C dangling bond (three Si back bonds) near the interface of SiO2 with the polar faces of 4H-SiC, 0.8 Å into the 4H-SiC from interface 2, the C face, (000-1), of 4H-SiC against SiO2, total charge 0, reaction: C• + NH3 → C-NH2 + H / RPBE (remark: one path at one site in one model; not checked against measurements) / forward reaction barrier 3.30 eV / activation energy of the reverse reaction 0.90 eV / reaction energy 2.40 eV
trivalent silicon defect bonded to three oxygen atoms near the SiO2/Si(001) interface in model 4, 3.8 Å into the amorphous SiO2 from interface 1, total charge 0, reaction: Si• + H2 → Si-H + H / r2SCAN (remark: one path at one site in one model; the same calculation in HSE06 missed its lab check) / forward reaction barrier 0.40 eV / activation energy of the reverse reaction 0.12 eV / reaction energy 0.29 eV